With DD-RSH-CAM with spin-orbit coupling, we obtain for InSiO3 (P-31m, trigonal) a calculated excess of the smallest direct bandgap over the fundamental bandgap at the DD-RSH-CAM level of 0.19 eV. With DD-RSH-CAM with spin-orbit coupling, we obtain for CaCdZn2S4 (I-42m) a calculated excess of the smallest direct bandgap over the fundamental bandgap at the DD-RSH-CAM level of 0.00 eV.